Calculated properties

- wolframite-type scandium tantalate, arsenic atom occupying an oxygen lattice site (As_O) (next to 2 Sc and 1 Ta), 1 in 16: r²SCAN+D3(BJ) total spin moment m_s of the cell 1 μB, maximum local spin moment 0.414 μB
- In4Ga2AsSb5 (P3m1), Hg substituting for In (site 2 of 4), 1 in 12: PBEsol+D3(BJ) (remark: doubtful) total spin moment m_s of the cell 0.334 μB, maximum local spin moment 0.027 μB
- Li4Ti5O12 (C2/c), gallium atom occupying a titanium lattice site (Ga_Ti) (site 1 of 3), 1 in 10: r²SCAN+D3(BJ) total spin moment m_s of the cell 1 μB, maximum local spin moment 0.757 μB
- NaCN4H3O (Pmma), boron atom occupying a carbon lattice site (B_C), 1 in 4: MS-B86bl total spin moment m_s of the cell 1 μB, maximum local spin moment 0.148 μB
- clausthalite (lead(II) selenide), titanium atom occupying a lead lattice site (Ti_Pb), 1 in 16: optB88-vdW (remark: doubtful) total spin moment m_s of the cell 0.000 μB, maximum local spin moment 0.004 μB
- wolframite-type nickel molybdate, silicon atom occupying a molybdenum lattice site (Si_Mo), 1 in 4: r2SCAN (remark: not the ground state) total spin moment m_s of the cell 6 μB, maximum local spin moment 1.545 μB
- TiPt2CuAl2 (P2/m), iron atom occupying a platinum lattice site (Fe_Pt) (12-fold site), 1 in 12: HSE06 (remark: doubtful) total spin moment m_s of the cell 3.874 μB
- HfZrTiS6, Cl substituting for S (next to 2 Hf and 1 Zr) in a sheet, 5.56% Cl: PBEsol total spin moment m_s of the cell 1 μB, maximum local spin moment 0.190 μB
- β-Al2TiO5 (Cmcm), Cr substituting for Ti, 1 in 6: PBEsol total spin moment m_s of the cell 2 μB, maximum local spin moment 1.629 μB
- SrCaNI (R3m), neutral calcium interstitial (Ca_i), 28-atom cell: r²SCAN+rVV10 total spin moment m_s of the cell 2 μB, maximum local spin moment 0.171 μB
- BaCu2O4 (I41/a), Cl substituting for O, 1 in 16: PBEsol+U total spin moment m_s of the cell 1 μB, maximum local spin moment 0.480 μB
- Li3CuCl4 (R3m), neutral chlorine vacancy defect (Vac_Cl) (site 3 of 4), 32-atom cell: r²SCAN+rVV10 total spin moment m_s of the cell 1 μB, maximum local spin moment 0.040 μB
- HfSiO4 (hafnium orthosilicate) (I41/amd), sodium atom occupying a hafnium lattice site (Na_Hf), 25% Na: PBEsol total spin moment m_s of the cell 3 μB, maximum local spin moment 0.394 μB
- K3CuC4N4 (R3c), neutral Li interstitial, 24-atom cell: MS0 total spin moment m_s of the cell 1 μB, maximum local spin moment 0.076 μB
- NbSe2I2, neutral niobium vacancy defect (Vac_Nb) in a sheet, 30-atom cell: PBEsol (remark: doubtful) total spin moment m_s of the cell 0.475 μB, maximum local spin moment 0.042 μB
- HoOH (F-43m), nitrogen atom occupying an oxygen lattice site (N_O), 12.5% N: r²SCAN+SOC (remark: doubtful) total spin moment m_s of the cell 30.63 μB, maximum local spin moment 3.812 μB, largest orbital moment magnitude on any atom 0.976 μB
- GaSH (P1), cadmium atom occupying a gallium lattice site (Cd_Ga) (site 2 of 2), 1 in 8: LDA (remark: doubtful: the moment doesn't fit the electron count, so bands are partly filled on this k-mesh) total spin moment m_s of the cell 0.875 μB, maximum local spin moment 0.078 μB
- MnTe (manganese(II) telluride) (I-4m2), antimony atom occupying a tellurium lattice site (Sb_Te), 1 in 16: PBEsol (remark: doubtful) total spin moment m_s of the cell 0.244 μB, maximum local spin moment 4.107 μB
- NaNiSO4F (C2/c), neutral fluorine vacancy defect (Vac_F), 32-atom cell: PBEsol (remark: not the ground state) total spin moment m_s of the cell 7 μB, maximum local spin moment 1.614 μB
- NiBiF5 (C2/c), silicon atom occupying a bismuth lattice site (Si_Bi), 1 in 4: r2SCAN (remark: not the ground state) total spin moment m_s of the cell 7 μB, maximum local spin moment 1.698 μB
- Rb2FeI4 (P21), neutral rubidium vacancy defect (Vac_Rb) (7-fold site), 28-atom cell: PBEsol total spin moment m_s of the cell 17 μB, maximum local spin moment 3.411 μB
- CdZnSSe (Pm), bismuth atom occupying a sulfur lattice site (Bi_S) (site 1 of 4), 12.5% Bi: r²SCAN+D4 (remark: doubtful: the moment doesn't fit the electron count, so bands are partly filled on this k-mesh) total spin moment m_s of the cell 0.778 μB, maximum local spin moment 0.194 μB
- K2CaCdSb2 (P-4m2), tin atom occupying an antimony lattice site (Sn_Sb), 1 in 8: PBEsol total spin moment m_s of the cell 1 μB, maximum local spin moment 0.311 μB
- Ag2FeSnSe4 (Pmn21), Pb substituting for Sn, 1 in 4: TM total spin moment m_s of the cell 0.071 μB, maximum local spin moment 3.285 μB